compound, symmetry, functional, photon energy at which the direct absorption coefficient reaches 1 μm⁻¹ [eV], calculated energy difference ΔE (absorption onset minus band gap) [eV], photon energy at which the direct absorption coefficient reaches 10 μm⁻¹ [eV], direct-transition absorption coefficient α(589 nm) [per μm], photovoltaic efficiency limit of a 0.5 μm film from direct optical transitions [%]
triclinic RbMnI3, P-1, r2SCAN+U+rVV10 shifted to the HSE06 gap, 4.37, 0.05, 4.59, 0.00, 0.0
monoclinic CsRb2YBr6, P2_1/c, r2SCAN+rVV10 shifted to the HSE06 gap, 5.81, 0.14, 5.96, 0.00, 0.0
triclinic C12H18, P-1, r2SCAN+rVV10 shifted to the HSE06 gap, 5.08, 0.21, 5.13, 0.00, 0.0
monoclinic YMgB5O10, P2_1/c, r2SCAN shifted to the HSE06 gap, 8.15, 0.19, 8.38, 0.00, 0.0
rhombohedral TlBiCo2Cl8, R-3, r2SCAN+U+rVV10 shifted to the HSE06 gap, 4.01, 0.05, 4.20, 0.00, 0.0
C26H39Cl2N2O4Sc, C2, r2SCAN+rVV10 shifted to the HSE06 gap, 4.43, 0.17, 4.48, 0.00, 0.0
BaWO4, P21/m, r2SCAN shifted to the HSE06 gap, 4.23, 0.33, 4.90, 0.00, 0.0
KAgMnCl4, P21/m, r2SCAN+U+rVV10 shifted to the HSE06 gap, 4.79, 0.33, 5.77, 0.00, 0.0